First-principles data

Hf3S3Se2Te, sheet by PBEsol -> work function 5.06 eV
Ba9Ga4 (space group I4/m), (001) surface, 8.4 Å film by HSE06 -> density of states within about 0.2 eV of the Fermi level 0.814 states/eV per atom
WReS3Se (space group Cm), free-standing 2D crystal, 2 layers by LDA -> density of states within about 0.2 eV of the Fermi level 0.493 states/eV per atom
VSn3SSe7 (space group Pm) by r²SCAN+D3(BJ) -> mean spacing of the layers 6.117 Å